Calculated properties

amorphous Ga-Zn-O with Ga:Zn = 1:1, Ga atom (bonded to 4 O; 3.20 Å from the defect) at an O vacancy (charge +2; the missing O was bonded to 2 Ga and 1 Zn; nearest metals Zn at 1.8 Å, Ga at 2.0 Å, Ga at 2.4 Å, Ga at 3.0 Å and Zn at 3.2 Å) by r2SCAN (remark: such values missed their lab check; a learned potential made the glass) => ⁷¹Ga NMR quadrupolar coupling parameter C_Q 22.4 MHz, quadrupole asymmetry parameter η 0.51
amorphous 1:4:1 indium-gallium-zinc oxide, Ga atom (with a share of the trapped electrons; neighbours O at 1.88, 1.94, 1.96 and 2.03 Å; nearest metal Ga at 2.57 Å; 4.29 Å from the defect) at interstitial H (charge -1; as a hydroxyl; nearest metals Ga at 2.4 Å, In at 2.4 Å, Ga at 2.5 Å, Zn at 2.6 Å and Ga at 2.7 Å) by r2SCAN (remark: such values missed their lab check; a learned potential made the glass; metals trap two of the electrons, and in HSE06 such forms are almost never as stable as charge +1) => ⁷¹Ga NMR quadrupolar coupling parameter C_Q 10.3 MHz, quadrupole asymmetry parameter η 0.40
amorphous Ga-Zn-O with Ga:Zn = 2:1, Ga atom (bonded to 4 O; 3.51 Å from the defect) at an O vacancy (charge 0; the missing O was bonded to 3 Ga; nearest metals Ga at 1.5 Å, Ga at 1.9 Å, Ga at 2.2 Å, Ga at 3.1 Å and Zn at 3.4 Å) by HSE06 on r²SCAN geometries (remark: such values missed their lab check; a learned potential made the glass; includes a lasting rearrangement of the glass) => ⁷¹Ga NMR quadrupolar coupling parameter C_Q -16.3 MHz
amorphous Ga-Zn-O with Ga:Zn = 5:1, Ga atom (bonded to 5 O; 3.31 Å from the defect) at interstitial H (charge +1; as a hydroxyl; nearest metals Ga at 2.3 Å, Zn at 2.4 Å, Zn at 2.8 Å, Ga at 3.0 Å and Ga at 3.3 Å) by HSE06 on r²SCAN geometries (remark: such values missed their lab check; a learned potential made the glass) => ⁷¹Ga NMR quadrupolar coupling parameter C_Q 20.4 MHz
amorphous In-Ga-O with In:Ga = 1:2, Ga atom (neighbours O at 1.84, 1.99, 2.12 and 2.15 Å; H at 1.58 Å; nearest metal Ga at 2.94 Å; 1.58 Å from the defect) at an O vacancy holding one H (charge +1; as H on metal; the missing O was bonded to 3 Ga; nearest metals Ga at 1.9 Å, Ga at 2.3 Å, Ga at 2.7 Å, Ga at 2.9 Å and Ga at 2.9 Å) by HSE06 on r²SCAN geometries (remark: such values missed their lab check; a learned potential made the glass) => ⁷¹Ga NMR quadrupolar coupling parameter C_Q -40.5 MHz, quadrupole asymmetry parameter η 0.18
amorphous In-Ga-O with In:Ga = 1:5, Ga atom (bonded to 4 O; 3.75 Å from the defect) at interstitial H (charge -1; as a hydroxyl; nearest metals Ga at 2.4 Å, Ga at 2.5 Å, In at 2.6 Å, Ga at 3.0 Å and Ga at 3.1 Å) by LAK on r²SCAN geometries (remark: such values missed their lab check; a learned potential made the glass; metals trap two of the electrons, and in HSE06 such forms are almost never as stable as charge +1) => ⁷¹Ga NMR quadrupolar coupling parameter C_Q -14.7 MHz
am-Ga2O3, Ga atom (bonded to 4 O; 2.97 Å from the defect) at an O vacancy (charge 0; the missing O was bonded to 3 Ga; nearest metals Ga at 2.1 Å, Ga at 2.1 Å, Ga at 2.3 Å, Ga at 3.0 Å and Ga at 3.2 Å) by r2SCAN (remark: such values missed their lab check; a learned potential made the glass) => ⁷¹Ga NMR quadrupolar coupling parameter C_Q -9.5 MHz, quadrupole asymmetry parameter η 0.36
amorphous 2:3:1 indium-gallium-zinc oxide, Ga atom (bonded to 4 O; 3.11 Å from the defect) at interstitial H (charge -1; as H on metal; nearest metals Ga at 1.5 Å, Ga at 2.4 Å, Ga at 2.8 Å, Ga at 3.1 Å and Ga at 3.3 Å) by HSE06 on r²SCAN geometries (remark: such values missed their lab check; a learned potential made the glass; usually not the lowest form at this charge; includes a lasting rearrangement of the glass) => ⁷¹Ga NMR quadrupolar coupling parameter C_Q -20.1 MHz
amorphous In-Ga oxide (In:Ga = 1:1), Ga atom (bonded to 4 O at 1.77 to 1.88 Å), defect-free, quenched sample 8 by r²SCAN with semicore states (remark: such values missed their lab check; a learned potential made the glass; the sign means little, as η is near 1) => ⁷¹Ga NMR quadrupolar coupling parameter C_Q 18.9 MHz
amorphous 3:2:1 indium-gallium-zinc oxide, Ga atom (bonded to 4 O; 3.66 Å from the defect) at interstitial H (charge +1; as a hydroxyl; nearest metals Zn at 2.4 Å, Ga at 2.5 Å, Zn at 2.5 Å, In at 2.9 Å and In at 3.1 Å) by LAK on r²SCAN geometries (remark: such values missed their lab check; a learned potential made the glass; the sign means little, as η is near 1) => ⁷¹Ga NMR quadrupolar coupling parameter C_Q 10.4 MHz
amorphous 1:2:1 indium-gallium-zinc oxide, Ga atom (bonded to 4 O; 3.85 Å from the defect) at interstitial H (charge -1; as a hydroxyl; nearest metals In at 2.5 Å, Zn at 2.6 Å, In at 2.7 Å, In at 2.7 Å and Zn at 2.8 Å) by HSE06 on r²SCAN geometries (remark: such values missed their lab check; a learned potential made the glass; it may ionize in a larger cell; metals trap two of the electrons, and in HSE06 such forms are almost never as stable as charge +1; includes a lasting rearrangement of the glass) => ⁷¹Ga NMR quadrupolar coupling parameter C_Q 23.2 MHz